CaFe2Ge2 (space group C2/m) by r²SCAN → bulk modulus 82 GPa
AgMgNiF6 (space group C2/c) by r2SCAN+U → bulk modulus 81 GPa
C11H11Br2N2Sb (space group P21/m) by r2SCAN+rVV10 → bulk modulus 12 GPa
Y4AuGa12 (space group Im-3m) by r²SCAN → bulk modulus 84 GPa
C3H8O6P2Zn (space group P21/c) by r2SCAN+rVV10 → bulk modulus 28 GPa
GdCu4Al8 (space group I4/mmm) by r²SCAN → bulk modulus 113 GPa
Y4Sc3 (space group I4/mmm) by r²SCAN → bulk modulus 44 GPa
Ti2NbAlC (space group P4/mmm) by r²SCAN → bulk modulus 175 GPa
CoPtO4 (space group Fdd2) by r2SCAN+U → bulk modulus 199 GPa
Mg12PtIn3 (space group P4/mmm) by r²SCAN → bulk modulus 50 GPa
ZrAgAu2 (space group Pmmn) by r²SCAN → bulk modulus 146 GPa
chalcopyrite AgAlSe2 (space group I-42d) by r²SCAN → bulk modulus 59 GPa
FeRh3Al2 (space group P4/mmm) by r²SCAN → bulk modulus 216 GPa
SbB2O4F (space group P32) by r²SCAN → bulk modulus 78 GPa
Y3NbFe8 (space group R3m) by r²SCAN → bulk modulus 113 GPa
Li3Nd3W2O12 (space group Ia-3d) by r²SCAN → bulk modulus 135 GPa
MgFeAlCr3O8 (space group P1) by r2SCAN+U → bulk modulus 193 GPa
Mn3NiAl4 (space group P4/mmm) by r²SCAN → bulk modulus 103 GPa
Y2Ir2Al (space group Immm) by r²SCAN → bulk modulus 131 GPa
ordered CuTe0.5S1.5 (space group Cc) by r²SCAN → bulk modulus 55 GPa
Mn6Co5Ga (space group Cmmm) by r²SCAN → bulk modulus 152 GPa
ScNiCuZn (space group F-43m) by r²SCAN → bulk modulus 124 GPa
Pd2Zn3 (space group R-3m) by r²SCAN → bulk modulus 138 GPa
MgPdSi (space group P21/c) by r²SCAN → bulk modulus 102 GPa
AgInW2O8 (space group C2/c) by r²SCAN → bulk modulus 130 GPa
Y8P3NS3 (space group R-3m) by r²SCAN → bulk modulus 90 GPa
Bi2NiMnO6 (space group R3) by r2SCAN+U → bulk modulus 128 GPa
ordered PdIn0.5Ga0.5 (space group P63/mmc) by r²SCAN → bulk modulus 128 GPa
Bi2MnScO6 (space group C2/c) by r2SCAN+U → bulk modulus 96 GPa
La3Cu2Si3 (space group Cmcm) by r²SCAN → bulk modulus 74 GPa
melilite-type Sr2ZnSi2O7 by r²SCAN → bulk modulus 98 GPa
Hf4Al3C6 (space group P63/mmc) by r²SCAN → bulk modulus 217 GPa